DFT results

Formula & System & Functional & Remark & Result \\
\hline
the reaction Cu(iPr-amd)* → Cu(CH3CH(CH3)NC(CH2)NCH(CH3)CH3)* + H* on Al/Cu-terminated η2-CuAl(001) (axes b < c < a) & iPr-amd: N,N'-diisopropylacetamidinate & rev-vdW-DF2 & this method missed its lab check & activation energy from the adsorbed reactant 1.22 eV; E$_{TS}$ − E(gas-phase reactant) -3.07 eV \\
reaction MoCp2* → Mo(Cp)* + (Cp)* on Mo/Si-terminated tetragonal MoSi2(110) & - & optB88-vdW//rev-vdW-DF2 & the same calculation in rev-vdW-DF2 missed its lab check & activation energy from the adsorbed reactant 0.62 eV \\